Crystal & System & Method & Remark & ¹⁷O quadrupole coupling C_Q (eQV_zz/h) [MHz] & Electric field gradient asymmetry parameter \\
\hline
amorphous In-Ga-Zn oxide (In:Ga:Zn = 2:3:1) & O atom (bonded to 3 Ga at 1.85 to 1.96 Å), defect-free, quenched sample 3 & r²SCAN & such values missed their lab check; a learned potential made the glass & 6.50 & 0.42 \\